Computed values

cubic Pt (100) grown on tetragonal CdZnTe2 (001) [zincblende (100)]
functional: r²SCAN+rVV10
shortest distance across the interface: 2.53 angstrom
interface dipole Δ: 1.15 eV